First-principles data

AM05 predicts that HfLi2Au2Hg (space group Cm) (remark: doubtful: the cell and its end members may not have kept one structure) has a mixing energy relative to HfAu4Hg and HfLi4Hg in the C2/m structure of -212.0 meV per atom.

PET-OMAD-S (machine-learned potential) gives Ag3GeTe4 (space group Pmn2_1) a formation enthalpy of 0.01 eV per atom.

OFR2 predicts that the (110) surface of Mg4Au3Ga (space group P4/mmm) (11.6 Å film) has a work function φ of 4.02 eV.

DFT (r2SCAN) predicts that the (100) face of GdCu2Ge2 (space group I4/mmm) (4.0-Å-thick slab) has a work function φ of 4.23 eV.

DFT (r2SCAN) gives P substituting for Te (site 2 of 4) in Sb6S2Te7 (space group C2/m) (1 in 21) a cell length a of 21.27 Å, a unit-cell parameter b of 4.197 Å, a lattice parameter c of 14.18 Å, a doped-site bond distance d_avg, averaged over the 6 nearest neighbours of 2.976 Å and a relative change in volume per atom of -1.486 %.

DFT (r2SCAN) predicts that Sc4Bi2O (space group I4/mmm) (remark: doubtful: it relaxed to a cell whose proportions differ from the given one's by over 8%) has a computed band gap of 0.00 eV.

BEEF-vdW gives the (100) face of Nb8Ni (space group I4/mmm) (4.8-Å-thick slab) (remark: doubtful) an average DOS within approximately ±0.2 eV of the Fermi level of 1.379 states/eV per atom.

PET-OMat-S (machine-learned potential) predicts that Sc2Ni6B (space group Fm-3m) (remark: without LO-TO splitting) has a highest Γ-point phonon frequency of 594 cm-1.

r²SCAN+rVV10 predicts that Ag7AuAlGeSb (space group Cm) has an average DOS within approximately ±0.4 eV of the Fermi level of 0.297 states/eV per atom.

r²SCAN+D4 gives a neutral Te vacancy (next to 1 Bi, 3 In and 2 Sb) in In2BiSbTe4 (space group P2/m) (32-atom cell, from the pure elements) (remark: doubtful: it includes the strain energy of another functional's geometry) a defect formation energy of 0.91 eV.

PET-OMat-S (machine-learned potential) gives Hf3ZrCo4Zn2 (space group C2) an arithmetic mean of the Voigt and Reuss shear moduli of 40.59 GPa, an E_VRH of 111.4 GPa, a highest Γ-point phonon frequency of the simulation cell of 256.5 cm-1, a mixing energy relative to Hf2Co2Zn and Zr2Co2Zn in the Immm structure of 0.852 meV per atom, a Poisson's ratio νH in the Hill approximation of 0.372 and a polycrystalline longitudinal sound velocity of 4.339 km/s.

DFT (r2SCAN) gives a potassium substitutional on lithium in LiO8 (space group P-1) (1/4 substitution) (remark: doubtful: it includes the strain energy of another functional's geometry) an energy of substitution of -0.33 eV.

DFT (LDA) predicts that the (100) face of YCo2Ge2 (space group P4/nmm) (8.0-Å-thick slab) has a work function φ of 4.38 eV.

hybrid DFT (HSE06) gives a tellurium substitutional on tungsten (6-fold site) in α-La2W2O9 (1/4 substitution) a cell length a of 7.041 Å, a unit-cell parameter b of 7.260 Å, a lattice parameter c of 7.358 Å, a doped-site bond distance d_avg, averaged over the 6 nearest neighbours of 1.929 Å and a relative change in volume per atom of -0.544 %.

DFT (r2SCAN) gives the (11-20) face of In5As2Sb3 (space group R-3m) (8.2-Å-thick slab) a work function φ of 4.66 eV.

optB88-vdW predicts that a neutral F interstitial in NaHgBiF6 (space group P3) (27-atom cell) (remark: doubtful) has a computed largest Eg near the Fermi energy of 2.616 eV.

DFT-PBEsol predicts that CoRhCu2Al4 (space group Cmm2) has an average DOS within approximately ±0.4 eV of the Fermi level of 0.140 states/eV per atom and a mixing energy relative to RhCuAl2 and CoCuAl2 in the Cmme structure of 8.701 meV per atom.

PET-OMat-S (machine-learned potential) predicts that the (100) face of Zr6PdIn (space group I4/mmm) (11.0-Å-thick slab) has a specific surface energy of 1.39 J m-2.

rVV10 predicts that a 2D sheet of ScSb3Se4Te2 (space group Pm) (1 ML) (remark: doubtful) has an ionization potential (IP) of 4.88 eV.

r²SCAN+D3(BJ)-ATM predicts that Rh6Al6Si2Ge (space group R-3) has a computed band gap of 0.00 eV.

DFT-PBEsol gives the (110) face of TiW2CrN2 (space group P4mm) (6.3-Å-thick slab) a work function φ of 4.07 eV.

BEEF-vdW gives a 2D sheet of FeTaTe3 (space group P2_1/m) (2-layer) an average DOS within approximately ±0.2 eV of the Fermi level of 0.411 states/eV per atom and a largest local magnetic moment (spin contribution) of 2.159 μB.

hybrid DFT (HSE06) predicts that Pt14BiSi20 (space group P1) (short dopant–dopant distance) has an average DOS within approximately ±0.4 eV of the Fermi level of 0.220 states/eV per atom.

DFT (r2SCAN) predicts that a neutral vacancy on the hydrogen sublattice (site 1 of 5) in Engel's salt (KMgH9C2O10) (46-site supercell) has an average outward movement of the atoms coordinating the defect site of -0.016 Å and a maximum host-atom displacement Δr_max of 0.097 Å.

DFT (r2SCAN) predicts that a selenium substitutional on boron (site 3 of 3) in hP12-WB2 (1/32 substitution) has a cell length a of 3.037 Å, a lattice parameter c of 14.05 Å, a doped-site bond distance d_avg, averaged over the 3 nearest neighbours of 2.130 Å and a relative change in volume per atom of 2.389 %.

MACE-MPA-0 (machine-learned potential) predicts that Zr4GaCo (space group I422) has an arithmetic mean of the Voigt and Reuss shear moduli of 26.07 GPa, an E_VRH of 72.13 GPa, a Poisson's ratio νH in the Hill approximation of 0.384, a polycrystalline longitudinal sound velocity of 4.426 km/s, a speed of sound (shear waves, polycrystal) of 1.924 km/s and a Debye temperature ΘD from the average sound velocity of 240.8 K.

DFT (r2SCAN) predicts that the (110) surface of Tl5Br4I (space group I4/mmm) (6.6 Å film) has a specific surface energy of 0.07 J m-2.

vdW-DF2 gives a silver substitutional on gold in Pd2Au3In3 (space group P31m) (1/9 substitution) an average DOS within approximately ±0.4 eV of the Fermi level of 0.363 states/eV per atom.

r²SCAN+D3(BJ) predicts that a 2D sheet of HgTlF6 (space group P-1) (1 ML) (remark: doubtful: the average over energy may be far from the value at the Fermi level itself, and can even change the other way) has an average DOS within approximately ±0.2 eV of the Fermi level of 0.563 states/eV per atom.

DFT-PBEsol predicts that LaAgOSe (space group P4/nmm) has an elastic constant C13 of 54.58 GPa, an elastic constant C33 of 87.32 GPa, an elastic constant C44 of 36.49 GPa, a Poisson's ratio νH in the Hill approximation of 0.287, a polycrystalline longitudinal sound velocity of 4.169 km/s and a speed of sound (shear waves, polycrystal) of 2.277 km/s.

DFT (r2SCAN) predicts that the (010) face of Ag2In (space group Pnma) (8.4-Å-thick slab) has a specific surface energy of 0.82 J m-2.

DFT (r2SCAN) predicts that Sr2MnTeO6 (space group I4/m) (remark: not the ground state) has a cell length a of 5.642 Å, a lattice parameter c of 8.143 Å, a density ρ of 5.814 g/cc, a mean nearest-neighbour (NN) spacing of 2.087 Å and a minimum atomic pair distance r_min of 1.931 Å.